Simulation summary

| crystal | system | method | remark | result |
|---|---|---|---|---|
| oxidation of the Ge-Si linkage of the cluster Ge(SiH₃)₂(OH)-SiH₃, modelling SiGe, by aqueous CH₃COOOH in the presence of HF | 3 further explicit waters, etchant at 1 mol/L, its parts already together, one-step oxidation | LC-ωPBE-D3(BJ)/SMD//B3LYP-D4 | this method missed its lab check; the change with temperature is unreliable; ωB97M-V's barriers for Ge and SiGe are far above those from measured etch rates | log10 of the Eyring rate per bond in s⁻¹ (80 °C, 1 mol/L of preassociated etchant) -1.8 |
| reaction Si(SiH₃)(OH)₂-SiH₃ + F⁻ (Si-Si cleavage, aqueous, Si cluster model) | 1 further explicit water, etchant at 1 mol/L, associative path | DLPNO-CCSD(T)/CBS//B3LYP-D4 plus ωB97M-V/SMD solvation | this method missed its lab check; the change with temperature is unreliable; with so few waters the barrier may be far off | log10 of the Eyring rate per bond in s⁻¹ (80 °C, 1 mol/L of etchant) 9.6 |